compound  symmetry  system  method  remark  result
bare W(110)  -  Si2Cl6 adsorbed on a full inhibitor layer of butanethiol (bound by BuSH → C4H9* + S* + ½ H2; 2.7 per nm²), 1.48 nm² cell  r2SCAN+rVV10  not checked against measurements  molecular adsorption energy (negative if bound) -0.66 eV
O vacancy–NH complex near the amorphous SiO2/amorphous InGaZnO4 interface (model 2)  -  distance from interface 1 into the amorphous InGaZnO4: 0.5 Å  TASK  one site in one model; the glass itself may hold the carrier; the same calculation in HSE06 missed its lab check  transition level above valence band of amorphous InGaZnO4 (+1/0) 0.11 eV
gas-phase reaction HfCl2(NH2)2 → HfCl2(NH2) + NH2  -  -  a collision-limit estimate on CCSD(T)//PBE0-D3(BJ)  not checked against measurements  log10 of an upper bound on the high-pressure rate constant in s⁻¹ (200 °C) -30.9; log10 of an upper bound on the high-pressure rate constant in s⁻¹ (300 °C) -22.4; log10 of an upper bound on the high-pressure rate constant in s⁻¹ (400 °C) -16.5
aqueous [Fe(NH3)4(H2O)2]³⁺  -  octahedral, sextet  B3LYP-D4/C-PCM with no outer waters  -  highest harmonic wavenumber 3794 cm-1
tetragonal BaTiO3  -  Cr in an interstitial position  HSE  the perfect host is probably unstable at 0 K; a lower state may be missing; this method missed its lab check on levels  zero phonon line (electron capture at charge +3) 1.86 eV; relaxation energy (electron capture at charge +3) 1.02 eV; mean phonon energy (electron capture at charge +3) 81 meV; lower bound on the Huang Rhys factor (electron capture at charge +3) 12.6; classical barrier to nonradiative capture (electron capture at charge +3) 0.17 eV; emission peak if radiative (electron capture at charge +3) 0.84 eV
In3AlAs4  P-43m  interstitial W, an ordered alloy  r2SCAN+rVV10  this charge state isn't settled  Bader charge of the W atom (defect charge +4) 0.81 e; Bader charge of the W atom (defect charge +2) 0.52 e
addition reaction OsO4 + H2 → OsO2(OH)2 in the gas phase  -  -  PBE0-D3(BJ)//ωB97X-D3(BJ)  not checked against measurements  activation enthalpy at 298 K (from separated reactants, singlet path) 88.0 kJ/mol
MoOI2 on the (110) surface of molybdenum precovered with 14.3 silicon atoms per nm²  -  A = 1.12 nm²  RPBE//rev-vdW-DF2  the same calculation in rev-vdW-DF2 missed its lab check on clean surfaces; the surface itself rearranges  adsorption energy (negative if bound) -1.76 eV
Ru(0001) with one hcp-bound O atom per four top-layer Ru atoms (2×2 periodicity)  -  surface Ru atom (bonded to 9 Ru, and to 2 C of the adsorbate; 1.2 Å below the adsorbate-free surface's top heavy atom) beside the adsorbed product of the step RuCp2 → C10H9Ru* + H* (RuCp2 dissociates at a C-H bond of a ring), surface coverage 0.99 nm⁻²  r2SCAN ΔSCF on r2SCAN+rVV10 geometries  its lab check passed, but had no case like this; the product may have lower forms  core-level Ru 3d5/2 binding energy (from the Fermi level, calibrated to one measured line) 279.57 eV; core-level Ru 3d5/2 binding-energy shift (relative to the substrate's own line) -0.43 eV; initial-state part of the Ru 3d5/2 shift (relative to the substrate's own line) -0.37 eV; final-state (screening) part of the Ru 3d5/2 shift (relative to the substrate's own line) -0.06 eV
isolated neutral H–Y atom pair  -  lowest-energy electronic solution found, vs. two non-interacting atoms  scalar-relativistic r2SCAN  not checked against measurements  interaction energy (1.2 Å apart) 2.654 eV; interaction energy (1.3 Å apart) 0.758 eV; interaction energy (1.4 Å apart) -0.562 eV; interaction energy (1.5 Å apart) -1.460 eV
amorphous phase of In-Ga-Zn-O with 1:4:1 cation stoichiometry  -  Ga atom (bonded to 5 O; 3.49 Å from the defect) at an O vacancy holding one H (charge -1; as H on metal; the missing O was bonded to 1 In and 2 Ga; nearest metals Ga at 1.4 Å, In at 1.9 Å, Ga at 2.1 Å, In at 3.4 Å and Ga at 3.5 Å)  r²SCAN  such values missed their lab check; a learned potential made the glass; metals trap two of the electrons, and in HSE06 such forms are almost never as stable as charge +1  quadrupole coupling C_Q of ⁷¹Ga 10.8 MHz; field-gradient asymmetry η 0.78
the gas-phase ion-pair formation e⁻ + CF3SO3H → CF2SO2OH⁺ + F⁻ + e⁻  -  parent molecule: trifluoromethanesulfonic acid  B2GP-PLYP-D3(BJ)//ωB97X-D3(BJ)  not checked against measurements  thermochemical threshold energy at 0 K 10.77 eV